First-principles data

compound	case	functional	d_min(Mg-Ir) [Å]	Bader charge of the Mg solute [e]	grain boundary expansion relative to the clean boundary, measured along the boundary normal [Å]
Mg solute at the fcc Ir Σ3 (111)[1-10] STGB (coherent twin)	substituted for Ir, areal solute concentration 5.21 atoms/nm²	DFT (r2SCAN)	2.72	1.64	0.01